Simulation summary

formula  space group  case  functional  theoretical band gap [eV]
Ta2Rh2In  I4/mmm  (001) surface, 8.4 Å film  HSE  0.00